* CsCaSbCl6 (P312): MACE-MPA-0 (machine-learned potential) formation energy -1.81 eV per atom